First-principles data

formula & symmetry & method & remark & enthalpy of mixing ΔH_mix from the C2/m end members Pd2Cu2Sn and Pd2Cu2In [meV/atom] \\
\hline
Pd6Cu6InSn2 & C2/m & SOGGA & doubtful: it includes the strain energy of another functional's geometry & 1.528 \\